Simulation summary

DFT (r2SCAN) predicts that Sn_Al in MnAl2Si (P63/mmc) (1 out of 16) has a substitution energy of 1.32 eV. hybrid DFT (HSE06) gives a slab cut parallel to the (10-10) plane of ZrAuIn (roughly 12 angstroms thick, using the ordered phase's crystallographic axes, outermost gold atoms replaced by palladium) a work function of 3.74 eV. DFT (PBEsol) predicts that a neutral Zr-on-Hf antisite in HfZr4C5 (I4/mmm) (50-atom cell, from the pure elements) has a formation energy of 0.13 eV. r²SCAN+SOC predicts that the (11-20) surface of Mg8ScPt6 (R-3) (7.7 Å film) has a work function of 3.99 eV. DFT (r2SCAN) predicts that BaAuZn2Si (100) (I4mm) (6.6 Å thick) has a surface energy of 0.85 J/m2. DFT (r2SCAN) predicts that a neutral Mn-on-V antisite in VMnAl2 (P4/mmm) (32-atom cell, from the pure elements) (remark: doubtful) has a formation energy of 0.16 eV. optB88-vdW predicts that WSiC2 (R3m) has a density of states within about 0.4 eV of the Fermi level of 0.364 states/eV per atom. DFT (r2SCAN) gives Nb2Te3 (C2/m) a density of states within about 0.2 eV of the Fermi level of 0.570 states/eV per atom.